Simulation summary

We ran ωB97M-V/SMD//B3LYP-D4 on Si–C bond cleavage in the SiC or SiCO cluster model Si(CH$_{2}$SiH$_{3}$)$_{2}$F-CH$_{2}$SiH$_{3}$ by F⁻ in aqueous solution (3 further explicit waters, etchant at 1 mol/L, associative path) (remark: this method missed its lab check) and found that its gas-phase electronic part of the Gibbs energy barrier at 25 °C is 6.4 kJ/mol, its continuum solvation part of the Gibbs energy barrier at 25 °C is 88.4 kJ/mol, its zero-point part of the Gibbs energy barrier at 25 °C is 3.3 kJ/mol, its thermal enthalpy part of the Gibbs energy barrier at 25 °C is -1.7 kJ/mol and its entropic (-TΔS) part of the Gibbs energy barrier at 25 °C is 61.4 kJ/mol.